Simulation summary

According to DFT (PBEsol), a (001)-oriented gadolinium niobate surface [#88] (film 8.3 angstroms in thickness) has a largest single-site spin moment (m_max) of 6.872 μ_B.
At the TASK level, Bi substituting for Sn in Ca2SnO4 [Imma] (1 in 4) shows a largest single-site spin moment (m_max) of 0.173 μ_B.
At the HSE12s level, a (11-20)-oriented AuCrTe2 surface [#166] (film 3.9 angstroms in thickness) shows a largest single-site spin moment (m_max) of 3.697 μ_B.
At the DFT (r2SCAN) level, copper(II) hexafluorosilicate [#2] shows a largest single-site spin moment (m_max) of 0.826 μ_B.